Calculated properties

Formula & System & Theory & Remark & Quadrupole coupling C_Q of ⁷¹Ga [MHz] \\
\hline
a-InGaO (In:Ga = 1:2) & Ga atom (bonded to 4 O; 3.88 Å from the defect) (the lower in coupling of 2 such) at an O vacancy holding two H (charge +2; as one H on metal and a hydroxyl; the missing O was bonded to 3 Ga; nearest metals Ga at 2.0 Å, Ga at 2.1 Å, Ga at 2.3 Å, Ga at 2.8 Å and Ga at 3.1 Å) & HSE06 on r²SCAN geometries & such values missed their lab check; a learned potential made the glass & -10.3 \\
amorphous Ga-Zn oxide (Ga:Zn = 1:2) & Ga atom (bonded to 4 O; 2.44 Å from the defect) at an O vacancy with one H 2.1 Å away (charge +1; as H on metal; the missing O was bonded to 3 Ga; the metals nearest to the vacant site are Ga at 1.9 Å, Ga at 2.2 Å, Ga at 2.4 Å, Zn at 2.6 Å and Zn at 2.7 Å) & LAK on r²SCAN geometries & such values missed their lab check; a learned potential made the glass; the sign means little, as η is near 1 & 27.2 \\
a-In–Ga–Zn–O with cation ratio In:Ga:Zn = 1:3:2 & Ga atom (bonded to 4 O; 3.59 Å from the defect) at interstitial H (charge -1; as a hydroxyl; nearest metals Ga at 2.3 Å, Zn at 2.5 Å, Zn at 3.0 Å, In at 3.2 Å and Zn at 3.4 Å) & HSE06 on r²SCAN geometries & such values missed their lab check; a learned potential made the glass; metals trap two of the electrons, and in HSE06 such forms are almost never as stable as charge +1 & -17.9 \\
a-In–Ga–Zn–O with cation ratio In:Ga:Zn = 2:3:1 & Ga atom (bonded to 5 O at 1.82 to 2.10 Å), sample 3, generated by quenching, no defect introduced & r²SCAN with semicore states & such values missed their lab check; a learned potential made the glass & 18.0 \\